Simulation summary

At the r²SCAN ΔSCF level, an O atom (of a hydroxyl; neighbours Ga at 1.92 Å (which has 4 O), Zn at 1.96 Å (4 O), Zn at 2.39 Å (5 O); H at 0.974 Å; 0.97 Å from the defect) at interstitial H (charge +1; as a hydroxyl; nearest metals Zn at 2.3 Å, Ga at 2.4 Å, Zn at 2.8 Å, Zn at 2.9 Å and Zn at 3.1 Å) in amorphous InGaZnO4 of low density (5.53 g/cm³) (remark: a learned potential made the glass; without the cell's charged background, about 0.2 eV higher per unit of positive charge) shows an O 1s core-level shift (CLS) from the mean O binding energy in the pristine film of 2.08 eV.